{"formula": "amorphous SiO₂ with a surface OH concentration of 4.1 × 10¹⁴ cm⁻²", "case": "etch step (*O)2Si(OH)2 + H2O(g) → (*O)Si(OH)3 + *OH (H2O breaking the Si-O back bond), at a site where one Si atom starts bonded to O at 1.60, O at 1.63, O at 1.64, O at 1.64 Å, 1.45 nm² cell", "xc": "HSE06-D3(BJ)//r2SCAN+rVV10", "remark": "r2SCAN+rVV10 missed its lab check on barriers; a higher saddle may lie on the way; one patch of a glass that a learned potential made; one site of one small amorphous model; the surface is metastable, as it has a lower form", "activation barrier (from the adsorbed state) [eV]": 1.29, "transition-state energy (relative to the separated reactants) [eV]": 0.75}
{"formula": "Si(100)-(2×1), with one Br on each dimer atom", "case": "etch step (*Si)2(*SiBr)SiBr + Br2(g) → (*Si)2SiBr2 + *SiBr2 (Br2 breaking the Si-Si dimer bond), 1.18 nm² cell", "xc": "RPBE//r2SCAN+rVV10", "remark": "r2SCAN+rVV10 missed its lab check on barriers; a lower path may exist", "activation barrier (from the adsorbed state) [eV]": 1.59, "transition-state energy (relative to the separated reactants) [eV]": 1.71, "overall barrier (largest rise from any state to a later one) [eV]": 2.15}
{"formula": "Si0.5Ge0.5(100)-(2×1), with one H on each dimer atom", "case": "etch step (*Ge)2(*SiH)GeH + HF(g) + HF(g) → (*Ge)2(*SiH)GeF + HF(g) + H2(g) (HF replacing H, with a second HF as the proton's relay), 1.22 nm² cell", "xc": "ωB97M-V//r2SCAN+rVV10", "remark": "r2SCAN+rVV10 missed its lab check on barriers; one random arrangement of the alloy", "activation barrier (from the adsorbed state) [eV]": 1.28, "transition-state energy (relative to the separated reactants) [eV]": 0.77, "reverse barrier (from an intermediate) [eV]": 1.66}